DFT results

- Cd2Rh3Sb (P-3m1), at the lattice parameters of Rh3Zn2Sb: HSE12s+SOC N(E) within ~0.2 eV of EF 0.403 states/eV per atom
- BeKSb (P-6m2): PBEsol (remark: without LO-TO splitting) highest Γ-point phonon frequency 508 1/cm